Simulation summary

| crystal | space group | system | functional | change in total magnetic moment of the cell on adding one S atom [Bohr magnetons] |
|---|---|---|---|---|
| hexagonal Zr3Al3C5 | P63/mmc | S interstitial (S_i) | r²SCAN | 0.00 |
| monoclinic Sc5TaN6 | C2/m | S interstitial (S_i) | r²SCAN | 0.00 |
| orthorhombic MgZr3O | Cmcm | S interstitial (S_i) | r²SCAN | 0.00 |
| orthorhombic Ti3MoC3 | Cmcm | S interstitial (S_i) | r²SCAN | 0.00 |